Formula & Symmetry & System & Functional & Remark & Result \\
\hline
ordered In$_{0.4}$Ga$_{0.6}$P$_{0.8}$Sb$_{0.2}$ & No. 160 & +1.6% biaxial strain in the (0001) plane, other dimensions held & DFT-PBEsol & - & energy relative to the unstrained structure 6.006 meV per atom; mean in-plane stress σ$_∥$ (positive = tensile) 2.432 GPa \\
NTi$_2$Zn MAX phase & - & - & hybrid DFT (HSE06) & doubtful: it includes the strain energy of another functional's geometry & enthalpy of formation -1.11 eV atom⁻¹ \\
C$_3$GeSi & No. 8 & - & GFN1-xTB (tight binding) & - & electron band mass 0.77 m0 \\
In$_2$N$_4$SiZn & No. 121 & - & hybrid DFT (HSE06) & without LO-TO splitting & ω$_{max}$(Γ) 794 cm⁻¹ \\
ordered AlAs$_{0.4}$Sb$_{0.6}$ & No. 119 & +2% biaxial strain in the (001) plane & hybrid DFT (HSE06) & - & computed E$_{gap}$ 1.32 eV \\
ordered BeZn$_{0.75}$Cd$_{0.25}$Se$_2$ & No. 1 & - & OFR2 & doubtful: it includes the strain energy of another functional's geometry & mixing energy relative to BeZnSe$_2$ and BeCdSe$_2$ in the Pna21 structure 6.375 meV per atom \\
Al$_5$Nb & No. 167 & - & DFT-PBEsol & - & cell volume per atom 16.1 Å3/atom \\
Ti2TaS5Se & P3m1 & at 1.5 GPa & r2SCAN+D3(BJ) & - & lattice parameter a 3.390 angstrom; unit-cell parameter c 17.05 angstrom; density ρ 5.048 g/cm^3; mean nearest-neighbour distance 2.438 angstrom; shortest Ti–X distance (X in the first shell) 2.405 angstrom; longest center-to-vertex distance in the Ti coordination polyhedron 2.416 angstrom \\